Computed values

Task: estimate the DFT (r2SCAN) result for a silver atom occupying a magnesium lattice site in tetragonal MgPt$_{5}$As (space group No. 123) (1-in-4 replacement).
Answer: density of states within about 0.4 eV of the Fermi level 0.493 states/eV per atom

Task: estimate the DFT (LDA) result for a platinum atom occupying a nickel lattice site in rhombohedral Ca$_{2}$Rh$_{3}$Ni (space group No. 166) (1-in-4 replacement).
Answer: density of states within about 0.4 eV of the Fermi level 0.941 states/eV per atom

Task: estimate the DFT (r2SCAN) result for monoclinic Cd$_{2}$Ir$_{2}$AlSn$_{3}$ (space group No. 8).
Answer: volume 20.1 Å³/atom

Task: estimate the DFT (r2SCAN) result for a selenium atom occupying an oxygen lattice site (site 2 of 5) in orthorhombic Y$_{3}$WO$_{7}$ (space group No. 20) (1-in-28 replacement).
Answer: density of states within about 0.4 eV of the Fermi level 0.028 states/eV per atom

Q: What does DFT (PBEsol) give for tetragonal Mg$_{5}$Rh$_{4}$In (space group No. 123)?
A: The elastic constant C33 is 104.3 GPa, the elastic constant C44 is 61.20 GPa, the Poisson's ratio (Hill average) is 0.264, the longitudinal speed of sound in a polycrystal is 4.861 km/s, the transverse speed of sound in a polycrystal is 2.753 km/s and the elastic Debye temperature is 361.5 K.

Task: estimate the hybrid DFT (HSE06) result for monoclinic ordered Ga$_{0.4}$Al$_{0.6}$N (100) (space group No. 12) (9.8 Å thin film).
Answer: ionization energy 5.25 eV

Task: estimate the DFT (PBEsol) result for Cr substituting for Al in AlN (space group Fm-3m) (1 in 27).
Answer: net spin moment of the cell 3 μB and largest spin moment on one atom 2.435 μB

Task: estimate the MACE-MPA-0 (machine-learned potential) result for a palladium atom occupying a titanium lattice site in A15 Ti$_{3}$Au (1-in-24 replacement).
Answer: substitution energy -0.30 eV